First-principles data

## LiCrTe₂ [R3̄m]
r2SCAN results
remark: doubtful: the cell is unstable against strain in DFT
elastic tensor component C11: 64.03 GPa
elastic tensor component C12: 16.14 GPa
elastic tensor component C13: 16.11 GPa
elastic tensor component C33: 107.5 GPa
elastic tensor component C44: -7.58 GPa

## Fe₄Pt₄Ni [I4/mmm]
SevenNet-0 (machine-learned potential) results
elastic tensor component C11: 192.0 GPa
elastic tensor component C12: 105.7 GPa
elastic tensor component C13: 125.8 GPa
elastic tensor component C33: 186.1 GPa
elastic tensor component C44: 54.07 GPa

## Na₂ZnSiSe₄ [I4̄]
PET-OMAD-S+D3(BJ) (machine-learned potential) results
remark: doubtful: it relaxed to a cell whose proportions differ from the given one's by over 8%
elastic tensor component C11: 70.07 GPa
elastic tensor component C12: 29.82 GPa
elastic tensor component C13: 29.04 GPa
elastic tensor component C33: 24.88 GPa
elastic tensor component C44: 14.92 GPa

## K₃AuS₂ [R32]
PBEsol results
remark: doubtful: the cell is unstable against strain in DFT
elastic tensor component C11: 20.03 GPa
elastic tensor component C12: 17.03 GPa
elastic tensor component C13: 12.74 GPa
elastic tensor component C33: 26.03 GPa
elastic tensor component C44: -4.58 GPa

## NbGaF₃ [Pm3̄m]
PET-MAD-S 1.6 (machine-learned potential) results
elastic tensor component C11: 142.7 GPa
elastic tensor component C12: 33.94 GPa
elastic tensor component C44: -28.35 GPa

## lead polonide (PbPo) [F4̄3m]
r2SCAN results
remark: doubtful: the cell is unstable against strain in DFT
elastic tensor component C11: 26.51 GPa
elastic tensor component C12: 24.30 GPa
elastic tensor component C44: -6.99 GPa

## LaFe₂Zn₂C [P4/mmm], lattice parameters set to LaRu₂Zn₂C values
HSE12 results
remark: doubtful
elastic tensor component C11: 15.85 GPa
elastic tensor component C12: 137.0 GPa
elastic tensor component C13: 62.89 GPa
elastic tensor component C33: 199.5 GPa
elastic tensor component C44: 72.62 GPa

## PdAuSn [F-43m]
SevenNet-0 (machine-learned potential) results
elastic tensor component C11: 61.71 GPa
elastic tensor component C12: 94.33 GPa
elastic tensor component C44: -26.74 GPa

## Li₂CdSn [F4̄3m]
SevenNet-0 (machine-learned potential) results
elastic tensor component C11: 30.94 GPa
elastic tensor component C12: 33.86 GPa
elastic tensor component C44: 15.45 GPa

## CoNiAs [F-43m]
r2SCAN results
remark: doubtful: the cells may be in different spin or electronic states, so their differences needn't come from the stated change
elastic tensor component C11: 217.7 GPa
elastic tensor component C12: 166.2 GPa

## TiRh2Ga [Fm-3m]
PBEsol results
remark: doubtful: the cell is unstable against strain in DFT
elastic tensor component C11: 179.2 GPa
elastic tensor component C12: 238.6 GPa
elastic tensor component C44: 97.75 GPa

## NaUSe4 [R-3m]
PBEsol results
remark: doubtful: the cell is unstable against strain in DFT
elastic tensor component C11: 52.62 GPa
elastic tensor component C12: 49.92 GPa
elastic tensor component C13: 28.92 GPa
elastic tensor component C33: 32.41 GPa
elastic tensor component C44: -9.35 GPa

## Nb₂Cr₃ [I4/mmm]
SevenNet-0 (machine-learned potential) results
elastic tensor component C11: 306.0 GPa
elastic tensor component C12: 175.9 GPa
elastic tensor component C13: 171.5 GPa
elastic tensor component C33: 169.3 GPa
elastic tensor component C44: -67.50 GPa

## Zn₄As [Pm3̄m]
PET-OMAD-S (machine-learned potential) results
elastic tensor component C11: 101.4 GPa
elastic tensor component C12: 9.42 GPa
elastic tensor component C44: -9.03 GPa

## Ti2W2C3 [R-3m]
PBEsol results
remark: doubtful: the cell is unstable against strain in DFT
elastic tensor component C11: 468.8 GPa
elastic tensor component C12: 179.3 GPa
elastic tensor component C13: 131.1 GPa
elastic tensor component C33: 360.9 GPa
elastic tensor component C44: -44.27 GPa

## Pb₆HgSTe₆ [R3m]
PET-OMAD-S (machine-learned potential) results
elastic tensor component C11: 46.55 GPa
elastic tensor component C12: 47.44 GPa
elastic tensor component C13: 36.34 GPa
elastic tensor component C33: 56.14 GPa
elastic tensor component C44: -2.17 GPa

## PtNi₄In [P6̄m2]
SevenNet-l3i5 (machine-learned potential) results
elastic tensor component C11: 170.9 GPa
elastic tensor component C12: 190.5 GPa
elastic tensor component C13: 61.80 GPa
elastic tensor component C33: 307.4 GPa
elastic tensor component C44: 3.57 GPa

## Ti3MoIr4 [R-3m]
MACE-MPA-0 (machine-learned potential) results
elastic tensor component C11: 334.0 GPa
elastic tensor component C12: 232.3 GPa
elastic tensor component C13: 173.8 GPa
elastic tensor component C33: 336.6 GPa
elastic tensor component C44: -1.53 GPa

## Co₂Pd₂Pt [I4mm]
PBEsol results
elastic tensor component C11: 406.4 GPa
elastic tensor component C12: 113.1 GPa
elastic tensor component C13: 181.7 GPa
elastic tensor component C33: 304.6 GPa
elastic tensor component C44: 113.0 GPa
ν_VRH: 0.320

## HfSeI₂ [R3m]
MACE-MPA-0 (machine-learned potential) results
remark: doubtful: the cell is unstable against strain in DFT
elastic tensor component C11: 23.83 GPa
elastic tensor component C12: 42.79 GPa
elastic tensor component C13: 12.71 GPa
elastic tensor component C33: 23.17 GPa
elastic tensor component C44: 11.96 GPa

## TiRhAuSn [F4̄3m]
PBEsol results
remark: doubtful: the cell is unstable against strain in DFT
elastic tensor component C11: 132.3 GPa
elastic tensor component C12: 188.5 GPa
elastic tensor component C44: -26.18 GPa

## MnNiTe2O8 [P-3m1]
PBEsol results
remark: doubtful: the cell is unstable against strain in DFT
elastic tensor component C11: 126.8 GPa
elastic tensor component C12: 176.6 GPa
elastic tensor component C13: 57.78 GPa
elastic tensor component C33: 181.9 GPa
elastic tensor component C44: 15.57 GPa

## La [I4/mmm]
r2SCAN+rVV10 results
remark: doubtful: the cell is unstable against strain in DFT
elastic tensor component C11: 17.17 GPa
elastic tensor component C12: 50.00 GPa
elastic tensor component C13: 16.15 GPa
elastic tensor component C33: 27.80 GPa
elastic tensor component C44: 10.64 GPa

## Na₂ReF₆ [P3̄m1]
PBEsol results
remark: doubtful: the cell is unstable against strain in DFT
elastic tensor component C11: 74.34 GPa
elastic tensor component C12: 29.29 GPa
elastic tensor component C13: 21.97 GPa
elastic tensor component C33: 27.13 GPa
elastic tensor component C44: -14.23 GPa

## CoPt2In3 [P-3m1]
PBEsol results
remark: doubtful: the cell is unstable against strain in DFT
elastic tensor component C11: 197.7 GPa
elastic tensor component C12: 130.8 GPa
elastic tensor component C13: 99.90 GPa
elastic tensor component C33: 190.6 GPa
elastic tensor component C44: 3.79 GPa

## CuSi₂ [Fm3̄m]
PET-OMat-S (machine-learned potential) results
elastic tensor component C11: 126.6 GPa
elastic tensor component C12: 110.1 GPa
elastic tensor component C44: -28.24 GPa

## Li2CP2 [I4/mmm]
PBEsol results
elastic tensor component C11: 36.50 GPa
elastic tensor component C12: 11.72 GPa
elastic tensor component C13: 18.76 GPa
elastic tensor component C33: 24.40 GPa
elastic tensor component C44: -0.37 GPa

## iron mononitride (FeN) [F4̄3m], lattice parameters set to ZnN values
r2SCAN results
remark: doubtful: the run may have ended in a false, metastable or unconverged electronic or spin state
elastic tensor component C11: -406.4 GPa
elastic tensor component C12: -494.5 GPa

## TaNb6 [I4/mmm]
SevenNet-l3i5 (machine-learned potential) results
elastic tensor component C11: 228.4 GPa
elastic tensor component C12: 154.0 GPa
elastic tensor component C13: 154.2 GPa
elastic tensor component C33: 231.1 GPa
elastic tensor component C44: -1.19 GPa

## Pb₃In₂O₅Se [P4/mmm]
r2SCAN results
remark: doubtful: the cell is unstable against strain in DFT
elastic tensor component C11: 163.6 GPa
elastic tensor component C12: 120.0 GPa
elastic tensor component C13: 67.20 GPa
elastic tensor component C33: 98.24 GPa
elastic tensor component C44: -131.4 GPa

## LaWO₄ [I4₁/a]
PET-OMat-S (machine-learned potential) results
elastic tensor component C11: 110.9 GPa
elastic tensor component C12: 159.9 GPa
elastic tensor component C13: 55.33 GPa
elastic tensor component C33: 132.9 GPa
elastic tensor component C44: 23.03 GPa

## B2 NbRu
LDA results
remark: doubtful: the cell is unstable against strain in DFT
elastic tensor component C11: 163.2 GPa
elastic tensor component C12: 317.3 GPa
elastic tensor component C44: 77.24 GPa